DFT results

4H-SiC, C-site Hf (HfC), 4H polytype, C(h) site, neutral, Hf relaxed off-site into an interstitial-vacancy-like configuration, directionally averaged by r²SCAN + T-matrix and Boltzmann transport (remark: this method missed its lab check) -> lattice thermal conductivity κL (300 K, 1e17 defects/cm³) 424 W/mK, κ_lat(300 K) at a defect concentration of 1×10¹⁸ cm⁻³ 389 W/mK, κL at 300 K with 1 × 10¹⁹ defects/cm³ 262 W/mK, lattice thermal conductivity κL (300 K, 1e20 defects/cm³) 98.4 W/mK
ZnInGaO4 (R3m), Hf on Ga's site, ordered model, charge +1, no free-carrier scattering, 1e20 defects/cm³, averaged over directions by HSE06 (partly with r²SCAN force constants) + T-matrix and Boltzmann transport (remark: the same calculation in r2SCAN missed its lab check on dopants that give free carriers; the defect's scattering is probably a little low; the real, disordered material conducts heat much less well) -> kL (T = 300 K, boundary scattering length 20 nm) 5.25 W/mK, kL (T = 300 K, boundary scattering length 100 nm) 9.02 W/mK, kL (T = 300 K, boundary scattering length 1000 nm) 15.0 W/mK